Computed values

With PBE, we obtain for ThMn2Al3 (P6/mmm) a calculated band gap of 0.00 eV.
With HSE06, we obtain for YAlSeO6 (P312) a calculated band gap of 4.97 eV.
Calculations on potassium tetrafluoridobromate(III) (#140) with HSE06 yield a calculated band gap of 5.11 eV.
Calculations on PdAsP (#2) with HSE06 yield a calculated band gap of 0.75 eV. In experiments on PdAsP (phase not stated), the band gap is 0.45 eV.
With HSE06, we obtain for InNiTiLi (#216) a calculated band gap of 0.80 eV.
With an optimally tuned hybrid with spin-orbit coupling, we obtain for TiSrCl6 (#1) a calculated band gap of 4.87 eV.
With PBEsol, we obtain for CrP4 (C2/c) a calculated band gap of 0.00 eV.
With G0W0 with spin-orbit coupling, we obtain for Pb4BaS5 (#87) a calculated band gap of 1.52 eV.
With HSE06, we obtain for Zn2SiSe4 (#82) a calculated band gap of 2.82 eV.
Calculations on LaTeCl (#129) (start: r²SCAN) with GW (G₀W₀@r2SCAN) yield a calculated band gap of 1.62 eV.
With r²SCAN, we obtain for CdAgPd2 (#139) a calculated band gap of 0.00 eV.
Calculations on NbTl3O4 (#44) with HSE06 yield a calculated band gap of 3.35 eV.
With r2SCAN+rVV10, we obtain for ZnCd2TeO6 (#142) a calculated band gap of 1.37 eV.
Calculations on YNaRb2Cl6 (#225) with r2SCAN+rVV10 yield a calculated band gap of 5.63 eV.
Calculations on niobium(IV) chloride (#12) with HSE06 yield a calculated band gap of 2.05 eV.
With HSE06, we obtain for NiHgCs2Cl6 (#139) a calculated band gap of 2.55 eV.
Calculations on BaTaO2N (P4mm) with DD-r2SCANH with spin-orbit coupling yield a calculated band gap of 3.10 eV. As measured, BaTaO2N (cubic perovskite, Pm-3m) has an optical gap of 1.86 eV (powder, 298 K, UV-vis diffuse reflectance).
With r²SCAN, we obtain for BeNbH (#63) a calculated band gap of 0.00 eV.
With PBEsol, we obtain for Pt3SiH3 (#164) a calculated band gap of 0.00 eV.
With r2SCAN+rVV10, we obtain for InGa3AsP3 (Amm2) a calculated band gap of 0.99 eV.
With r2SCAN+rVV10, we obtain for Ti2CClF (P3m1) a calculated band gap of 0.00 eV.
With HSE06, we obtain for tetragonal inverse spinel magnesium orthostannate a calculated band gap of 4.81 eV.
Calculations on C4H2N2S2 (#2) with HSE06+D3 yield a calculated band gap of 4.32 eV.
With r²SCAN, we obtain for BaAg2CuSe3 (P21/m) a calculated band gap of 0.00 eV.
With HSE06, we obtain for Rb2VO3F (Cm) a calculated band gap of 4.51 eV.
With HSE06, we obtain for OsPS (P21/c) a calculated band gap of 2.26 eV.
Calculations on ε-diiron nitride with r²SCAN yield a calculated band gap of 0.00 eV.
Calculations on Pd3Cs4Se2Br6 (#12) with HSE06 yield a calculated band gap of 2.52 eV.
With HSE06, we obtain for Mn2As (P4/nmm) a calculated band gap of 0.00 eV.
With HSE06, we obtain for ZnBa2I2Cl4 (#42) a calculated band gap of 3.68 eV.
With r²SCAN, we obtain for SnPd3NaSi (#44) a calculated band gap of 0.00 eV.
With r2SCAN+D4, we obtain for molybdenum dioxydibromide (#9) a calculated band gap of 1.58 eV.